Computed values

cubic yttrium oxide, Pb on the Y site, at the 8a Wyckoff position with 6 O nearest neighbours, average distance 2.28 Å by DD-RSH-CAM -> nearest-neighbor Pb-O distance (charge state -3) 2.47 Å, displacement of Pb from the lattice site in charge state -3 0.64 Å
B-tantalum pentoxide, Pb on the Ta site by HSE06 hybrid DFT -> nearest-neighbor Pb-O distance (charge state +1) 2.00 Å, displacement of Pb from the lattice site in charge state +1 0.31 Å, nearest-neighbor Pb-O distance (charge state 0) 2.06 Å, displacement of Pb from the lattice site in charge state 0 0.13 Å, nearest-neighbor Pb-O distance (charge state -1) 2.03 Å, displacement of Pb from the lattice site in charge state -1 0.02 Å
t-hafnium oxide, Pb on the Hf site by HSE06 hybrid DFT (remark: this charge state isn't settled) -> nearest-neighbor Pb-O distance (charge state +2) 2.04 Å, displacement of Pb from the lattice site in charge state +2 0.27 Å, nearest-neighbor Pb-O distance (charge state 0) 2.08 Å, displacement of Pb from the lattice site in charge state 0 0.00 Å, nearest-neighbor Pb-O distance (charge state -2) 2.41 Å, displacement of Pb from the lattice site in charge state -2 0.00 Å
wurtzite ZnO in P63mc, Pb on Zn's site by HSE06 hybrid DFT -> nearest-neighbor Pb-O distance (charge state +2) 2.05 Å, displacement of Pb from the lattice site in charge state +2 0.03 Å, nearest-neighbor Pb-O distance (charge state +1) 2.16 Å, displacement of Pb from the lattice site in charge state +1 0.03 Å, nearest-neighbor Pb-O distance (charge state 0) 2.26 Å, displacement of Pb from the lattice site in charge state 0 0.13 Å
alpha-tin monoxide in P4/nmm, Pb on the Sn site by DD-RSH-CAM -> nearest-neighbor Pb-O distance (charge state 0) 2.35 Å, displacement of Pb from the lattice site in charge state 0 0.15 Å
bixbyite In2O3 in Ia-3, Pb on In's site, on the 24d site with 6 O neighbours at a mean 2.19 Å by DD-RSH-CAM -> nearest-neighbor Pb-O distance (charge state +1) 2.12 Å, displacement of Pb from the lattice site in charge state +1 0.01 Å
baddeleyite (zirconia), Pb on the Zr site by r2SCAN meta-GGA (remark: this charge state isn't settled) -> nearest-neighbor Pb-O distance (charge state +2) 2.09 Å, displacement of Pb from the lattice site in charge state +2 0.20 Å